Calculated properties

compound, space group, system, method, remark, result
Zr2CoSi2, C2/m, -0.8% uniaxial strain along [010], r²SCAN, -, lowest optical phonon at the zone centre (negative if imaginary) 129.8 cm⁻¹
ordered HfTa0.5Nb0.5C2, I4/mmm, -, PET-OMat-S (machine-learned potential), -, lowest optical phonon at the zone centre (negative if imaginary) 151.6 cm⁻¹
YCo3B2, P6/mmm, pressurized to 20 GPa, r²SCAN, -, lowest optical phonon at the zone centre (negative if imaginary) 184.8 cm⁻¹
In2SnSTe2, P3m1, -, HSE, -, lowest optical phonon at the zone centre (negative if imaginary) 38.95 cm⁻¹
Hf2TiSiC4, P3m1, -, r²SCAN, -, lowest optical phonon at the zone centre (negative if imaginary) 52.82 cm⁻¹; mean lattice thermal conductivity at 300 K 33.28 W/(m K); lattice thermal conductivity across the c axis at 300 K 45.30 W/(m K); lattice thermal conductivity along the c axis at 300 K 9.235 W/(m K); mean lattice thermal conductivity at 300 K with a single isotope of each element 34.38 W/(m K)
ordered In0.25Ga0.75P0.75Sb0.25, P3m1, +1.6% biaxial strain parallel to (11-20), PET-OMat-S (machine-learned potential), -, lowest optical phonon at the zone centre (negative if imaginary) 41.29 cm⁻¹
CsY2TlTe4, P-6m2, -, GGA-PBEsol, -, lowest optical phonon at the zone centre (negative if imaginary) 31.91 cm⁻¹; mean electronic relative permittivity 8.432; long-wavelength refractive index (mean over directions) 2.904
3R-tantalum diselenide, -, [1-100]–[11-20] shear strain: +4.5%, rVV10, -, lowest optical phonon at the zone centre (negative if imaginary) 128.2 cm⁻¹
Cs4TlI4Cl, I4, "+1.6% uniaxial strain along [100], other dimensions held", PET-OMAD-S (machine-learned potential), -, lowest optical phonon at the zone centre (negative if imaginary) 20.32 cm⁻¹
MoSTe, C2/m, on the lattice of HfSTe, rVV10, -, lowest optical phonon at the zone centre (negative if imaginary) -178.3 cm⁻¹
Pt5SiAs, P4/mmm, -, HSE, -, lowest optical phonon at the zone centre (negative if imaginary) -74.53 cm⁻¹
L12 VPd3, -, +1.6% biaxial strain parallel to (111), GGA-PBEsol, not the ground state, lowest optical phonon at the zone centre (negative if imaginary) 127.5 cm⁻¹
ordered Zn0.75Cd0.25Sn2, Pm-3m, -, r²SCAN, "doubtful: differences from other cells or methods may come from unequal k-meshes, smearings or other settings", lowest optical phonon at the zone centre (negative if imaginary) 42.16 cm⁻¹
PdF4 (palladium tetrafluoride), Fdd2, +2.4% biaxial strain parallel to (001), r²SCAN, -, lowest optical phonon at the zone centre (negative if imaginary) 54.23 cm⁻¹
BeO2 (beryllium peroxide), Pa-3, -, N12, -, lowest optical phonon at the zone centre (negative if imaginary) 381.7 cm⁻¹; mean electronic relative permittivity 3.560; long-wavelength refractive index (mean over directions) 1.887; birefringence (extraordinary less ordinary index) 0.000
KNaCdSiS2Se2, P1, -, r²SCAN, -, lowest optical phonon at the zone centre (negative if imaginary) 55.28 cm⁻¹; mean electronic relative permittivity 4.670; long-wavelength refractive index (mean over directions) 2.161